Formula, Symmetry, Method, Remark, Enthalpy of formation [eV/atom], lab value
Pb2CdI6, P3m1, PET-OMat-S (machine-learned potential), doubtful: it includes the strain energy of another functional's geometry, -0.75, -
InGa3AsSb3, #160, PBE, -, -0.16, -
PdNiCu2Sn4, P-3m1, vdW-DF-C09, -, -0.15, -
PdBrI, R3m, PBE, doubtful: it includes the strain energy of another functional's geometry, -0.23, -
GaP, #187, PBE, -, 0.10, GaP (F-43m): formation enthalpy -101 kJ/mol
Nb4CrC2N3, P-6m2, PET-OMat-S (machine-learned potential), -, -0.71, -
ZrTaC2, #166, PET-OMAD-S (machine-learned potential), -, -0.89, -
NbPBr, #156, PBE+D3(BJ), -, -0.52, -